{"compound": "Gd-Sc-Fe compound GdScFe4", "space_group": "F-43m, no. 216", "method": "GGA-PBEsol", "E_form [eV per atom]": -0.13}
{"compound": "yttrium titanium oxide (YTiO3)", "space_group": "Pm-3m, no. 221", "method": "LAK", "N(E) within ~0.2 eV of E_F [states/eV per atom]": 0.406}